tetragonal Al2CaZn4 in I4/mmm by optB86b-vdW (remark: doubtful: it includes the strain energy of another functional's geometry) -> formation energy -0.2 eV per atom
hexagonal InLa6Sn2 in P-62m by PBEsol -> formation energy -0.5 eV per atom
hexagonal AlGa2N2P in P6_3mc by HSE06 -> formation energy -0.6 eV per atom
SrCaN4 in C2 by r2SCAN+SOC (remark: doubtful: it includes the strain energy of another functional's geometry) -> formation energy -0.6 eV per atom
orthorhombic Co4NbSi4TaTi2 in Pmm2 by r2SCAN (remark: doubtful: it includes the strain energy of another functional's geometry) -> formation energy -0.3 eV per atom
rhombohedral HgO8Sr4Zn3 in R-3m by PBEsol -> formation energy -2.0 eV per atom
tetragonal platinous sulfide in P4_2/m by PET-OMat-S (machine-learned potential) -> formation energy -0.4 eV per atom; vs measured: PtS (cooperite, P42/mmc): formation enthalpy = -81.6 kJ/mol, or -0.423 eV/atom
tetragonal AgAlAu2 in P4/mmm by SOGGA (remark: doubtful: it includes the strain energy of another functional's geometry) -> formation energy -0.3 eV per atom